Calculated properties

- (100)-oriented SmSF surface (No. 129), film thickness 9.6 Å: DFT (PBEsol) surface energy γ 0.71 J/m2
- FrCsTeCl6 (F-43m): HSE06 hybrid DFT formation energy from the elements -1.34 eV/atom